We ran ωB97M-V//ωB97X-D3(BJ) on gaseous HfCpH3 (name: (cyclopentadienyl)trihydridohafnium) and found that its contribution of carbon 2p atomic orbitals to the molecular orbital that loses an electron on vertical ionization is 86 %, its contribution of hafnium 5d atomic orbitals to the molecular orbital that loses an electron on vertical ionization is 10 % and its r.m.s. radius of the orbital that loses an electron on vertical ionisation is 1.7 Å.
When gaseous Rh(C5Me5)(cod) (name: (1,5-cyclooctadiene)(pentamethylcyclopentadienyl)rhodium) is calculated with ωB97M-V//ωB97X-D3(BJ), the contribution of carbon 2p atomic orbitals to the molecular orbital that loses an electron on vertical ionization is 72 %, the contribution of rhodium 4d atomic orbitals to the molecular orbital that loses an electron on vertical ionization is 16 %, the contribution of hydrogen 1s atomic orbitals to the molecular orbital that loses an electron on vertical ionization is 8 % and the r.m.s. radius of the orbital that loses an electron on vertical ionisation is 2.4 Å.